First-principles data

- TaV4Mo5 (P4/mmm), (101) surface, 9.0 Å film: HSE06 hybrid DFT work function 3.93 eV
- rock-salt ThN (Fm-3m), (001) surface, 7.7 Å film: DFT (PBEsol) work function 2.18 eV [expt.: ThN (Fm-3m): work function = 3.1 eV]
- monoclinic Co₂Pd₂Ni₅ (C2/m), (100) facet, film thickness 20.5 Å: HSE06 hybrid DFT work function 4.13 eV
- rhombohedral Y₄RuCu₂Zn (R-3m), (11-20) facet, film thickness 9.7 Å: HSE06 hybrid DFT work function 3.19 eV
- tetragonal YRh₂Zn₂ (P4/mbm), (100) facet, film thickness 14.4 Å: rev-vdW-DF2 work function 4.57 eV
- Ti2MnIn (P4/mmm), (110) surface, 6.4 Å film: DFT (PBEsol) work function 4.48 eV
- MgPt2In (I4/mmm), (100) surface, 10.4 Å film: r2SCAN+rVV10 work function 4.25 eV
- TaMoS2Se2 (Pmc21), sheet, 4 layers: r2SCAN+D3(BJ) (remark: doubtful) work function 5.89 eV
- hexagonal Sc₂ZrO (P6₃/mmc), (10-10) facet, film thickness 10.9 Å: DFT (PBEsol) work function 3.07 eV
- TiRu2Si (Fm-3m), (110) surface, 6.3 Å film: r2SCAN+SOC work function 4.41 eV
- Y₃PdAl₃Si₂, (10-10)-oriented film, ≈12-Å-thick layer, indices in the ordered crystal's lattice basis: DFT (PBEsol) work function 2.96 eV
- trigonal Co₂Ga₂Ge (P-3m1), (10-10) facet, film thickness 10.2 Å: r2SCAN meta-GGA work function 4.64 eV